Computed values

Task: estimate the HSE06 result for interstitial Zn in zinc-blende GaAs (space group F-43m).
Answer: transition level ε(2+/+) measured from the VBM 0.96 eV, transition level ε(2+/+) measured down from the CBM 0.40 eV, transition level ε(+/0) measured from the VBM 1.25 eV and donor ionization energy (+/0) 0.11 eV

Task: estimate the r²SCAN + spin-orbit coupling result for Ti2FeCo3 (space group P-3m1).
Answer: magnetocrystalline anisotropy field μ₀H_A 0.44 T

Q: What does r²SCAN with HSE06 band edges give for a Hf substitutional on Ga in monoclinic Ga2O3 (Wyckoff 4i, x = 0.34, y = 0, z = 0.19, growth conditions giving the defect its lowest formation energy) (remark: further charges may be stable)?
A: The formation energy at the VBM for charge state +1 is -2.68 eV and the formation energy at the VBM for charge state 0 is 1.47 eV.

Task: estimate the r2SCAN result for recoil-free γ-ray resonance absorption by gold-197 in Ba2PdAu6Si (space group No. 166).
Answer: Au quadrupole splitting -3.19 mm/s, principal EFG component V_zz at the Au site -30.1 ×10²¹ V/m² and quadrupole asymmetry parameter for gold 0.06

Q: What does r²SCAN + spin-orbit coupling give for Mg2Ga2S5 (space group No. 164)?
A: The S (undoped, τ ∝ 1/DOS, 900 K) is -996 uV/K.

Q: What does r2SCAN give for Sc2FeAl (space group No. 123)?
A: The bulk modulus B_0 is 76 GPa.

Task: estimate the HSE06 + spin-orbit coupling result for free holes in half-Heusler TaFeSb (space group No. 216).
Answer: (PF/τ)_max (300 K) 31 ×10¹⁰ W/(m K² s), (PF/τ)_max (600 K) 83 ×10¹⁰ W/(m K² s) and (PF/τ)_max (900 K) 130 ×10¹⁰ W/(m K² s)

Task: estimate the r²SCAN with HSE06 band edges result for a W substitutional on Ta in Li8Ta2O9 (space group No. 2) (crystallographic site 2i, (x, y, z) = (0.24, 0.13, 0.64)).
Answer: transition level ε(+/0) measured from the VBM 4.30 eV, donor ionization energy (+/0) 1.26 eV, acceptor ionization energy (0/-) 5.03 eV, transition level ε(0/-) measured down from the CBM 0.54 eV, transition level ε(-/2-) measured from the VBM 5.15 eV and transition level ε(-/2-) measured down from the CBM 0.42 eV